Computed values

Calculations on Ti2Mg3O7 (space group No. 2) with r2SCAN yield a theoretical density of 3.48 g/cm^3, an energy relative to competing phases of 65 meV per atom and a cohesive energy of the solid of 6.00 eV atom⁻¹.

With r2SCAN, we obtain for Al2MgLa2Ca (space group No. 65) a theoretical density of 3.87 g/cm^3, a cohesive energy of the solid of 3.40 eV atom⁻¹ and an electronic density of states at the Fermi level N(E_F) of 0.98 per eV per atom.